Simulation summary

We ran r²SCAN+rVV10 on Fddd Ag2SeO4(011) on P31c Ge3N4(10-10) and found that its ideal work of separation is 1.65 J/m^2, its shortest nearest-neighbor distance across the interface is 1.84 Å and its interface dipole barrier is -0.173 eV.